Simulation summary

According to r²SCAN with semicore states, an O atom (bonded to 3 In and 1 Zn at 2.14 to 2.17 Å) in amorphous In-Zn-O with In:Zn = 2:1 (non-defective cell, melt-quench realization 3) (remark: such values missed their lab check; a learned potential made the glass) has a quadrupole coupling C_Q of ¹⁷O of 2.84 MHz.
At the hybrid DFT (HSE06) level, a nickel substitutional on aluminum in alpha-Al2O3 [#167] (charge -1, spin 1, about C3 symmetry, nucleus: Al with 6 O at 1.83 to 2.01 Å, 2.76 Å from the atom with the most spin, mean of 3 alike) (remark: the isotropic part lacks core polarization) shows a principal ²⁷Al hyperfine value (smallest in size) of 0.27 MHz, a principal ²⁷Al hyperfine value (middle in size) of -2.29 MHz and a principal ²⁷Al hyperfine value (largest in size) of -2.37 MHz.
According to LAK on r²SCAN geometries, an O atom (bonded to 3 Ga; 2.87 Å from the defect) at an O vacancy holding one H (charge -1; as H on metal; the missing O was bonded to 2 Ga and 2 Zn; nearest metals Zn at 1.6 Å, Ga at 1.8 Å, Ga at 2.1 Å, Zn at 2.2 Å and Ga at 3.2 Å) in amorphous Ga-Zn-O with Ga:Zn = 5:1 (remark: such values missed their lab check; a learned potential made the glass; metals trap two of the electrons) has a quadrupole coupling C_Q of ¹⁷O of 5.43 MHz.
At the LAK on r²SCAN geometries level, a Ga atom (with a share of the trapped electrons; neighbours O at 1.87, 1.89 and 1.92 Å; nearest metal Ga at 2.46 Å; 1.53 Å from the defect) at an O vacancy (charge 0; the missing O was bonded to 3 Ga; nearest metals Ga at 1.4 Å, Ga at 1.5 Å, Ga at 2.8 Å, Ga at 3.2 Å and Ga at 3.3 Å) in Ga2O3 in the amorphous state (remark: such values missed their lab check; a learned potential made the glass) shows a quadrupole coupling C_Q of ⁷¹Ga of 16.5 MHz and a field-gradient asymmetry η of 0.76.
According to HSE06-D3(BJ)//r²SCAN+rVV10, the reaction Ta-N-H* + Ti(NMe2)4 → Ta-N-Ti(NMe2)3* + HNMe2 (next cycle's ligand exchange; following N-H* + TaCl5 → N-TaCl4* + HCl and then N-TaCl4* + NH3 → N-TaCl3(NH2)* + HCl and then N-TaCl3(NH2)* + NH3 → N-TaCl2(NH2)2* + HCl and then N-TaCl2(NH2)2* + NH3 → N-TaCl(NH2)3* + HCl and then N-TaCl(NH2)3* + NH3 → N-Ta(NH2)4* + HCl; the grafted Ta is bonded to one NH of the surface) on (0001) face of β-Si3N4 bearing 6.0 NH2 and 6.0 NH per 100 Å² (1.50 nm² supercell) (remark: not checked against measurements; other bonds change too) has a reaction energy (from the separated reactants to the separated products) of -0.37 eV, a reaction energy (from the separated reactants to the adsorbed products, before desorption) of -1.00 eV and a desorption energy of the gaseous product of 0.63 eV.
According to r²SCAN+rVV10, the reaction Hf* + Cl* + CH3COOH(g) → Hf(CH3COO)* + HCl(g) at a top Hf atom (originally bonded to 4 O and 3 Cl) on Cl-covered monoclinic HfO2(-111), 9.2 Cl atoms/nm² (1.31 nm² surface cell) (remark: not checked against measurements; includes the strain of a crowded layer; may include a rearrangement of the surface) has a reaction energy of the ligand's uptake of -0.97 eV.
According to DFT (r2SCAN), C on Ga's site with added H near the interface of Al2O3 on GaN(0001) (3.3 Å from the Al2O3/Ga-face GaN(0001) interface (interface 1), on the GaN side) (remark: one site in one model; the passivant doesn't stay bonded at the defect; not checked against measurements) has a binding energy (positive if bound) relative to a free H atom (charge +2 before and after) of 4.32 eV, a binding energy (positive if bound) relative to a free H atom (charge +1 before and after) of 2.72 eV and a binding energy (positive if bound) relative to a free H atom (Fermi level at mid-gap of GaN) of 3.11 eV.
At the ωB97M-V/SMD//B3LYP-D4 level, the aqueous oxidation of the Ge-Ge bond of Ge(OGeH3)3-GeH3 (a cluster model of germanium under its native oxide) by H2O2 (3 additional explicit water molecules, 1 M etchant, stepwise oxidation) (remark: this method missed its lab check; in ωB97M-V/SMD it lies below a neighboring minimum, so is no barrier from that side) shows a Gibbs energy of the first transition state relative to the separated reactants (Ge-O forms and 2 H transfers, 25 °C) of 81.5 kJ/mol.
According to DFT (r2SCAN), (111) cleavage with Ti replacing Co atoms at the fracture plane in CoSi2 [#225] (fluorite-type structure, 2.05 Ti per nm² (1 per 4 primitive surface cells), charge-neutral cell, cleaved between atomic planes 1.53 Å apart, Si-terminated on both sides) has a rigid separation energy (at a rigid opening of 0.25 Å) of 0.380 J/m², a rigid separation energy (at a rigid opening of 0.45 Å) of 0.945 J/m², a rigid separation energy (at a rigid opening of 0.65 Å) of 1.515 J/m², a rigid separation energy (at a rigid opening of 0.9 Å) of 2.109 J/m², a rigid separation energy (at a rigid opening of 1.4 Å) of 2.800 J/m² and a rigid separation energy (at a rigid opening of 2.2 Å) of 3.098 J/m².
According to rev-vdW-DF2, an ordered monolayer of the phosphonic acid C7H9O3P (R-PO(OH)2 → RPO3H* + ½ H2, R = benzyl) on clean silver (111) surface (packing density 3.47 molecules/nm², 1 per supercell) (remark: this kind of calculation missed its lab check; such changes were mostly too negative) has a change in work function on coating of -0.56 eV.
According to harmonic transition-state theory on RPBE//rev-vdW-DF2, the surface step AlH(CH3)2(ads) → AlH(CH3)(ads) + CH3(ads) on Al/Ir-terminated IrAl(110) with a preadsorbed CH3 coverage of 7.8 nm⁻² (surface cell area 1.02 nm²) (remark: the saddle has no imaginary mode on a rigid slab; the surface itself rearranges; the layer rearranges into a higher form than its reference, and a lower one may exist; any barrier to entering the layer is left out) has a log10 of the reaction probability per collision from the gas (300 °C, if the layer doesn't block it) of -31.7.
At the DFT-PBEsol level, an oxygen adatom on copper (110) (remark: not checked against measurements) shows an adsorption energy from the free atom (negative if bound) of -5.113 eV.
At the DFT (r2SCAN) level, diffusion of the pair of substitutional Ru and a vacancy on Al sites along the Σ5 (210)[001] symmetric tilt grain boundary in L12 Al3Sc (remark: not checked against measurements) shows a migration barrier (along [001]) of 1.61 eV.
At the r²SCAN on HSE06 geometries level, a missing oxygen atom neighboring an yttrium substitutional on germanium in hexagonal GeO2 (charge 0, spin 1/2, about C1 symmetry, nucleus: O with 2 Ge at 1.74 to 1.76 Å, 3.36 Å from the atom with the most spin) (remark: this charge is never the stable one; in a test radical the isotropic part was over 25% off the all-electron value) shows an isotropic ¹⁷O hyperfine coupling a of -8.93 MHz and an axial ¹⁷O hyperfine coupling b (A∥ = a + 2b) of -2.70 MHz.
According to r²SCAN+rVV10, a single Ag adatom on Al(111) under 3% of biaxial compression (remark: this method missed its lab check on metal adatoms) has an adsorption energy from the free atom (negative if bound) of -2.208 eV.
At the LAK on r²SCAN geometries level, an O atom (bonded to 3 In and 1 Ga; 3.16 Å from the defect) at an O vacancy (charge 0; the missing O was bonded to 1 In, 1 Ga and 1 Zn; nearest metals In at 1.8 Å, Ga at 2.0 Å, Zn at 2.2 Å, In at 3.3 Å and In at 3.5 Å) in a-In–Ga–Zn–O with cation ratio In:Ga:Zn = 2:3:1 (remark: such values missed their lab check; a learned potential made the glass; includes a lasting rearrangement of the glass) shows a quadrupole coupling C_Q of ¹⁷O of 2.68 MHz.